formula  space group  theory  result
CuAlO(AsO4)  P21/c  r²SCAN  first moment of the normalized copper partial phonon density of states 204 cm⁻¹; first moment of the normalized aluminum partial phonon density of states 475 cm⁻¹; first moment of the normalized arsenic partial phonon density of states 332 cm⁻¹; first moment of the normalized oxygen partial phonon density of states 489 cm⁻¹
Ga2SiSe  #122  r²SCAN  first moment of the normalized gallium partial phonon density of states 157 cm⁻¹; first moment of the normalized silicon partial phonon density of states 328 cm⁻¹; first moment of the normalized selenium partial phonon density of states 149 cm⁻¹
AlB2-type NbB2  P6/mmm  r²SCAN  first moment of the normalized niobium partial phonon density of states 197 cm⁻¹; first moment of the normalized boron partial phonon density of states 610 cm⁻¹
alpha-Mg4B2S6O25  -  r²SCAN  first moment of the normalized magnesium partial phonon density of states 312 cm⁻¹; first moment of the normalized boron partial phonon density of states 820 cm⁻¹; first moment of the normalized sulfur partial phonon density of states 708 cm⁻¹; first moment of the normalized oxygen partial phonon density of states 544 cm⁻¹
TiBaF5  #15  r2SCAN+U  first moment of the normalized barium partial phonon density of states 105 cm⁻¹; first moment of the normalized titanium partial phonon density of states 313 cm⁻¹; first moment of the normalized fluorine partial phonon density of states 249 cm⁻¹
gunningite (ZnSO4·H2O)  -  r²SCAN  first moment of the normalized zinc partial phonon density of states 165 cm⁻¹; first moment of the normalized hydrogen partial phonon density of states 1696 cm⁻¹; first moment of the normalized sulfur partial phonon density of states 688 cm⁻¹; first moment of the normalized oxygen partial phonon density of states 501 cm⁻¹
Cu4Zr3Si4  #71  r²SCAN  first moment of the normalized zirconium partial phonon density of states 163 cm⁻¹; first moment of the normalized copper partial phonon density of states 167 cm⁻¹; first moment of the normalized silicon partial phonon density of states 314 cm⁻¹
Sn3Sr5  #140  r²SCAN  first moment of the normalized strontium partial phonon density of states 92 cm⁻¹; first moment of the normalized tin partial phonon density of states 89 cm⁻¹
FeBa2Ge2O7  #113  r2SCAN+U  first moment of the normalized barium partial phonon density of states 96 cm⁻¹; first moment of the normalized iron partial phonon density of states 196 cm⁻¹; first moment of the normalized germanium partial phonon density of states 293 cm⁻¹; first moment of the normalized oxygen partial phonon density of states 422 cm⁻¹
Bi2YbO4Cl  #123  r²SCAN  first moment of the normalized ytterbium partial phonon density of states 126 cm⁻¹; first moment of the normalized bismuth partial phonon density of states 116 cm⁻¹; first moment of the normalized oxygen partial phonon density of states 401 cm⁻¹; first moment of the normalized chlorine partial phonon density of states 121 cm⁻¹
Ba2PN3  P-1  r²SCAN  first moment of the normalized barium partial phonon density of states 97 cm⁻¹; first moment of the normalized phosphorus partial phonon density of states 518 cm⁻¹; first moment of the normalized nitrogen partial phonon density of states 489 cm⁻¹
Sc2MnSe4  #12  r²SCAN  first moment of the normalized manganese partial phonon density of states 128 cm⁻¹; first moment of the normalized scandium partial phonon density of states 202 cm⁻¹; first moment of the normalized selenium partial phonon density of states 141 cm⁻¹
FeBa2O3F  #129  r2SCAN+U  first moment of the normalized barium partial phonon density of states 112 cm⁻¹; first moment of the normalized iron partial phonon density of states 254 cm⁻¹; first moment of the normalized oxygen partial phonon density of states 358 cm⁻¹; first moment of the normalized fluorine partial phonon density of states 171 cm⁻¹
ZnPd5Se  #123  r²SCAN  first moment of the normalized palladium partial phonon density of states 134 cm⁻¹; first moment of the normalized zinc partial phonon density of states 131 cm⁻¹; first moment of the normalized selenium partial phonon density of states 161 cm⁻¹
ScAuBa2O6  #225  r²SCAN  first moment of the normalized barium partial phonon density of states 112 cm⁻¹; first moment of the normalized gold partial phonon density of states 207 cm⁻¹; first moment of the normalized scandium partial phonon density of states 264 cm⁻¹; first moment of the normalized oxygen partial phonon density of states 385 cm⁻¹
Cu4(NH3)(CN2)2  #186  r²SCAN  first moment of the normalized copper partial phonon density of states 145 cm⁻¹; first moment of the normalized carbon partial phonon density of states 833 cm⁻¹; first moment of the normalized nitrogen partial phonon density of states 595 cm⁻¹; first moment of the normalized hydrogen partial phonon density of states 1725 cm⁻¹
FeSeO3F  #14  r2SCAN+U  first moment of the normalized iron partial phonon density of states 254 cm⁻¹; first moment of the normalized selenium partial phonon density of states 254 cm⁻¹; first moment of the normalized oxygen partial phonon density of states 437 cm⁻¹; first moment of the normalized fluorine partial phonon density of states 302 cm⁻¹
Hf4CN3  #166  r²SCAN  first moment of the normalized hafnium partial phonon density of states 143 cm⁻¹; first moment of the normalized carbon partial phonon density of states 612 cm⁻¹; first moment of the normalized nitrogen partial phonon density of states 482 cm⁻¹
CH3NH3AsO2·H2O  #4  r2SCAN+rVV10  first moment of the normalized carbon partial phonon density of states 699 cm⁻¹; first moment of the normalized hydrogen partial phonon density of states 1707 cm⁻¹; first moment of the normalized arsenic partial phonon density of states 228 cm⁻¹; first moment of the normalized oxygen partial phonon density of states 388 cm⁻¹; first moment of the normalized nitrogen partial phonon density of states 691 cm⁻¹
Ba3GeO5  P4/ncc  r²SCAN  first moment of the normalized barium partial phonon density of states 99 cm⁻¹; first moment of the normalized germanium partial phonon density of states 297 cm⁻¹; first moment of the normalized oxygen partial phonon density of states 352 cm⁻¹
half-Heusler SnAuEr  #216  r²SCAN  first moment of the normalized erbium partial phonon density of states 111 cm⁻¹; first moment of the normalized gold partial phonon density of states 95 cm⁻¹; first moment of the normalized tin partial phonon density of states 127 cm⁻¹
ScYLa2S6  #14  r²SCAN  first moment of the normalized lanthanum partial phonon density of states 98 cm⁻¹; first moment of the normalized yttrium partial phonon density of states 156 cm⁻¹; first moment of the normalized scandium partial phonon density of states 213 cm⁻¹; first moment of the normalized sulfur partial phonon density of states 217 cm⁻¹
Mn3LaBa4O12  #166  r2SCAN+U  first moment of the normalized barium partial phonon density of states 87 cm⁻¹; first moment of the normalized lanthanum partial phonon density of states 136 cm⁻¹; first moment of the normalized manganese partial phonon density of states 315 cm⁻¹; first moment of the normalized oxygen partial phonon density of states 359 cm⁻¹
Al5P3Se3  Pmm2  r²SCAN  first moment of the normalized aluminum partial phonon density of states 310 cm⁻¹; first moment of the normalized phosphorus partial phonon density of states 305 cm⁻¹; first moment of the normalized selenium partial phonon density of states 145 cm⁻¹
InCu2BiSe4  #121  r2SCAN+rVV10  first moment of the normalized bismuth partial phonon density of states 77 cm⁻¹; first moment of the normalized copper partial phonon density of states 108 cm⁻¹; first moment of the normalized indium partial phonon density of states 119 cm⁻¹; first moment of the normalized selenium partial phonon density of states 140 cm⁻¹
AgYSrSe2S  #63  r²SCAN  first moment of the normalized silver partial phonon density of states 92 cm⁻¹; first moment of the normalized strontium partial phonon density of states 93 cm⁻¹; first moment of the normalized yttrium partial phonon density of states 134 cm⁻¹; first moment of the normalized selenium partial phonon density of states 130 cm⁻¹; first moment of the normalized sulfur partial phonon density of states 228 cm⁻¹
RuCo  #51  r²SCAN  first moment of the normalized cobalt partial phonon density of states 206 cm⁻¹; first moment of the normalized ruthenium partial phonon density of states 184 cm⁻¹
Tb2Cs3Br9  #167  r2SCAN+rVV10  first moment of the normalized cesium partial phonon density of states 45 cm⁻¹; first moment of the normalized terbium partial phonon density of states 112 cm⁻¹; first moment of the normalized bromine partial phonon density of states 94 cm⁻¹
CdSb2O6  P-31m  r²SCAN  first moment of the normalized cadmium partial phonon density of states 116 cm⁻¹; first moment of the normalized antimony partial phonon density of states 239 cm⁻¹; first moment of the normalized oxygen partial phonon density of states 472 cm⁻¹
PtP2O6  #53  r²SCAN  first moment of the normalized platinum partial phonon density of states 142 cm⁻¹; first moment of the normalized phosphorus partial phonon density of states 635 cm⁻¹; first moment of the normalized oxygen partial phonon density of states 562 cm⁻¹
chalcopyrite Ga0.5Al0.5As  -  r²SCAN  first moment of the normalized gallium partial phonon density of states 174 cm⁻¹; first moment of the normalized aluminum partial phonon density of states 305 cm⁻¹; first moment of the normalized arsenic partial phonon density of states 182 cm⁻¹
ordered Ge0.5Si0.5  #51  r²SCAN  first moment of the normalized germanium partial phonon density of states 193 cm⁻¹; first moment of the normalized silicon partial phonon density of states 333 cm⁻¹